First-principles data

K2LiHoCl6 (space group P21/c); r2SCAN+rVV10; nearest neighbours (Li–Cl): 2.54 Å; nearest neighbours (Ho–Cl): 2.60 Å; nearest neighbours (K–Cl): 3.12 Å
Ni7AlGe2 (space group #139); r2SCAN meta-GGA; nearest neighbours (Ni–Ge): 2.32 Å; nearest neighbours (Ni–Al): 2.48 Å; nearest neighbours (Ni–Ni): 2.48 Å
iron diarsenide (space group #58); r2SCAN meta-GGA; nearest neighbours (Fe–As): 2.36 Å
LiZr3Ir4 (space group #139); r2SCAN meta-GGA; nearest neighbours (Zr–Ir): 2.76 Å; nearest neighbours (Li–Ir): 2.78 Å